Computed values

DFT (PBEsol) run on Pd2Cu (P63/mmc) finished: resistivity from phonons at 300 K (in the basal plane) = 5.538 μΩ cm, resistivity from phonons at 300 K (along c) = 7.885 μΩ cm, electron-phonon coupling constant λ = 0.208, electrons' mean free path at 300 K = 12.66 nm
DFT-LDA run on AlZr3 (P-6m2), on the lattice of MgZr3 finished: density of states within about 0.2 eV of the Fermi level = 1.399 states/eV per atom, mean Fermi velocity = 2.372 10⁵ m/s
r²SCAN+rVV10 run on Sb2Se2ICl (C2/m) finished: energy of formation = -0.53 eV/atom
DFT (r2SCAN) run on ScAuO2 (R-3m), +3% biaxial strain in the (0001) plane finished: strain normal to the (0001) plane = -1.742 %